DFT results

Task: estimate the SevenNet-l3i5 (machine-learned potential) result for Ru3Co (P63/mmc, no. 194).
Answer: formation energy from the elements 0.06 eV atom⁻¹

Task: estimate the DFT (r2SCAN) result for a hafnium substitutional on zirconium (Hf_Zr) in ZrAgCu (P-6m2, no. 187) (site fraction 1/12).
Answer: DOS near E_F (about ±0.4 eV) 0.618 states/eV per atom

Q: What does r2SCAN+SOC give for a (10-10)-oriented surface of Zr6ZnSb2 (P-62m, no. 189) (19.8 Å thick layer)?
A: The work function is 3.66 eV.

Task: estimate the HSE12s result for a (100)-oriented surface of PbTi2O5 (Pmmn, no. 59) (7.4 Å thick layer).
Answer: valence band maximum below the vacuum level 6.77 eV